Simulation summary

| compound | system | functional | remark | oxygen-17 quadrupolar coupling C_Q [MHz] | quadrupolar asymmetry |
|---|---|---|---|---|---|
| a-InGaZnO4 cooled at a rate of 3 × 10¹² K/s | O atom (bonded to 1 In, 1 Ga and 2 Zn; 3.51 Å from the defect) at an O vacancy (charge 0; the missing O was bonded to 2 Ga and 2 Zn; nearest metals Ga at 1.5 Å, Zn at 1.8 Å, Zn at 1.9 Å, Ga at 2.4 Å and Zn at 3.5 Å) | r²SCAN | such values missed their lab check; a learned potential made the glass | 2.62 | 0.45 |